Crystal	Space group	Functional	Remark	Energy of mixing ΔE_mix (reference states: MgC₂ and SrC₂, both in space group C2/m) [meV atom⁻¹]
SrMgC4	C2/m	DFT (PBEsol)	doubtful: the cell and its end members may not have kept one structure	-1.330